Calculated properties

Within derived from HSE06, and from the study of self-trapping (r2SCAN+rVV10, with the carrier's self-interaction removed), with any spin-orbit correction, CsRbSH₂Se (space group P2₁/m) is found to have a theoretical band gap, with any spin-orbit shift, less the depth of the self-trapped hole's level of 1.57 eV.
Ba₆Ga₁₀Al₂O₂₅ (space group P1) was studied in derived from HSE06, and from the study of self-trapping (r2SCAN, with the carrier's self-interaction removed), with any spin-orbit correction, where its theoretical band gap, with any spin-orbit shift, less the depth of the self-trapped hole's level equals 1.81 eV.
Ba₂Sr₃O₉ (space group C2/m) was studied in derived from HSE06, and from the study of self-trapping (r2SCAN, with the carrier's self-interaction removed), with any spin-orbit correction, where its theoretical band gap, with any spin-orbit shift, less the depth of the self-trapped hole's level equals 1.96 eV.
CuK₄Cl₅ (space group C2/m) was studied in derived from HSE06, and from the study of self-trapping (r2SCAN, with the carrier's self-interaction removed), with any spin-orbit correction, where its theoretical band gap, with any spin-orbit shift, less the depth of the self-trapped hole's level equals 2.82 eV.
Within derived from HSE06, and from the study of self-trapping (r2SCAN, with the carrier's self-interaction removed), with any spin-orbit correction, Ba₆In₂Al₁₀O₂₅ (space group C2) is found to have a theoretical band gap, with any spin-orbit shift, less the depth of the self-trapped hole's level of 1.61 eV.
Within derived from HSE06, and from the study of self-trapping (r2SCAN, with the carrier's self-interaction removed), with any spin-orbit correction, AlMgCsH₆ (space group Imma) is found to have a theoretical band gap, with any spin-orbit shift, less the depth of the self-trapped hole's level of 3.28 eV.
Within derived from HSE06, and from the study of self-trapping (r2SCAN, with the carrier's self-interaction removed), with any spin-orbit correction, Zn2(NH2)F3 (space group C2) is found to have a theoretical band gap, with any spin-orbit shift, less the depth of the self-trapped hole's level of 1.93 eV.
Within derived from HSE06, and from the study of self-trapping (r2SCAN+rVV10, with the carrier's self-interaction removed), with any spin-orbit correction, ordered Cs₀.₅K₀.₅InF₃ (space group Pmn2₁) is found to have a theoretical band gap, with any spin-orbit shift, less the depth of the self-trapped hole's level of 1.10 eV.
Within derived from HSE06, and from the study of self-trapping (r2SCAN+rVV10, with the carrier's self-interaction removed), with any spin-orbit correction, Mg₂S₂Cl₃ (space group P1̄) is found to have a theoretical band gap, with any spin-orbit shift, less the depth of the self-trapped hole's level of 1.60 eV.
Cs₆SbTe₅O₁₁F₇ (space group P1̄) was studied in derived from HSE06, and from the study of self-trapping (r2SCAN+rVV10, with the carrier's self-interaction removed), with any spin-orbit correction, where its theoretical band gap, with any spin-orbit shift, less the depth of the self-trapped hole's level equals 1.70 eV.
Na2GaAlO4 (space group Pc) was studied in derived from HSE06, and from the study of self-trapping (r2SCAN+rVV10, with the carrier's self-interaction removed), with any spin-orbit correction, where its theoretical band gap, with any spin-orbit shift, less the depth of the self-trapped hole's level equals 3.38 eV.
GaInMgF₆ (space group Pnma) was studied in derived from HSE06, and from the study of self-trapping (r2SCAN, with the carrier's self-interaction removed), with any spin-orbit correction, where its theoretical band gap, with any spin-orbit shift, less the depth of the self-trapped hole's level equals 1.34 eV.